Calculated properties

- In adatom on a free-standing 1T-ZrS2 monolayer containing a single top-layer S vacancy: rev-vdW-DF2 on r2SCAN+rVV10 geometries (remark: the same calculation in r2SCAN+rVV10 missed its lab check; the saddle is unconfirmed) energy relative to the free atom (at the transition state for passing through) 1.01 eV, energy relative to an adatom on the pristine sheet (at the transition state for passing through) 3.49 eV
- one H atom on free-standing pristine graphene: r2SCAN+rVV10 (remark: r2SCAN+rVV10 missed the one such barrier measured) energy relative to the free atom (at the transition state for passing through) 3.37 eV, energy relative to ½ H2 (at the transition state for passing through) 5.70 eV
- single K adatom on a free-standing pristine 1T-HfS2 monolayer: HSE06+rVV10 on r2SCAN+rVV10 geometries (remark: the same calculation in r2SCAN+rVV10 missed its lab check; may not be converged) energy relative to the free atom (at the transition state for passing through) 4.42 eV
- single Bi atom on a suspended 1T-PtSe2 monolayer containing a single Pt vacancy: r2SCAN+rVV10 (remark: this method missed its lab check) energy relative to the free atom (at the transition state for passing through) -0.37 eV, energy relative to bulk Bi (at the transition state for passing through) 2.18 eV, energy relative to an adatom on the pristine sheet (at the transition state for passing through) 0.41 eV
- Li/GaS monolayer with one upper-face S monovacancy (one Li atom, no substrate): RPBE on r2SCAN+rVV10 geometries (remark: the same calculation in r2SCAN+rVV10 missed its lab check) energy relative to the free atom (at the transition state for passing through) -0.33 eV, energy relative to an adatom on the pristine sheet (at the transition state for passing through) 0.61 eV
- single Mo adatom on suspended single-layer 1H-MoS2 containing one S vacancy in its upper face, at 2% biaxial tension: RPBE on r2SCAN+rVV10 geometries (remark: the same calculation in r2SCAN+rVV10 missed its lab check; the top is a crossing of two electronic states) energy relative to the free atom (at the transition state for passing through) -0.64 eV, energy relative to an adatom on the pristine sheet (at the transition state for passing through) 0.38 eV
- Mg adatom on a free-standing 1H-NbS2 monolayer containing a single top-layer S vacancy: RPBE on rev-vdW-DF2 geometries (remark: the same calculation in r2SCAN+rVV10 missed its lab check) energy relative to the free atom (at the transition state for passing through) 0.28 eV, energy relative to an adatom on the pristine sheet (at the transition state for passing through) 2.71 eV
- one V atom on free-standing monolayer 1T-PtSe2 with two Se vacancies, one in each face and as close as they can be: rev-vdW-DF2 on r2SCAN+rVV10 geometries (remark: the same calculation in r2SCAN+rVV10 missed its lab check; may not be converged) energy relative to the free atom (at the transition state for passing through) -4.82 eV, energy relative to an adatom on the pristine sheet (at the transition state for passing through) -1.75 eV
- one Ta atom on a free-standing octahedral (1T) TiS2 monolayer missing one S atom from the upper face and a nearest S atom from the lower face: r2SCAN+rVV10 (remark: this method missed its lab check; includes a lasting relaxation of the sheet; the empty opening is metastable) energy relative to the free atom (at the transition state for passing through) -5.19 eV, energy relative to bulk Ta (at the transition state for passing through) 3.12 eV, energy relative to an adatom on the pristine sheet (at the transition state for passing through) 1.32 eV
- one lithium atom on an unsupported 1H-WS2 monolayer with a pair of sulfur vacancies stacked directly above one another in the two faces: RPBE on r2SCAN+rVV10 geometries (remark: the same calculation in r2SCAN+rVV10 missed its lab check; the path crosses beside the opening) energy relative to the free atom (at the transition state for passing through) 3.13 eV, energy relative to an adatom on the pristine sheet (at the transition state for passing through) 4.08 eV
- single Nb adatom on a free-standing pristine 1T-TiS2 monolayer: r2SCAN+rVV10 (remark: this method missed its lab check) energy relative to the free atom (at the transition state for passing through) -4.40 eV, energy relative to bulk Nb (at the transition state for passing through) 2.36 eV
- one Sc atom on free-standing monolayer 1H-NbS2 with one S vacancy in the upper face: r2SCAN+rVV10 on rev-vdW-DF2 geometries (remark: this method missed its lab check; noisy, as this method makes the sheet falsely magnetic) energy relative to the free atom (at the transition state for passing through) -3.72 eV, energy relative to an adatom on the pristine sheet (at the transition state for passing through) 2.96 eV
- one Au atom on free-standing graphene with a six-atom hole (one ring) whose 6 rim atoms are replaced by O: HSE06+rVV10 on r2SCAN+rVV10 geometries (remark: the same calculation in r2SCAN+rVV10 missed its lab check; the saddle is unconfirmed) energy relative to the free atom (at the transition state for passing through) 0.05 eV, energy relative to an adatom on the pristine sheet (at the transition state for passing through) 0.36 eV
- Mn adatom on a free-standing 1T-PtSe2 monolayer containing a single top-layer Se vacancy: HSE06+rVV10 on r2SCAN+rVV10 geometries (remark: the same calculation in r2SCAN+rVV10 missed its lab check; the top is a crossing of two electronic states) energy relative to the free atom (at the transition state for passing through) -1.97 eV, energy relative to an adatom on the pristine sheet (at the transition state for passing through) -0.22 eV
- one W adatom on free-standing monolayer 1H-MoS2 with one Mo replaced by Re: rev-vdW-DF2 on r2SCAN+rVV10 geometries (remark: the same calculation in r2SCAN+rVV10 missed its lab check) energy relative to the free atom (at the transition state for passing through) -2.52 eV, energy relative to an adatom on the pristine sheet (at the transition state for passing through) -0.38 eV
- one Bi atom on free-standing monolayer 1H-WS2 with two S vacancies, one in each face and as close as they can be: rev-vdW-DF2 on r2SCAN+rVV10 geometries (remark: the same calculation in r2SCAN+rVV10 missed its lab check) energy relative to the free atom (at the transition state for passing through) 3.05 eV, energy relative to an adatom on the pristine sheet (at the transition state for passing through) 3.38 eV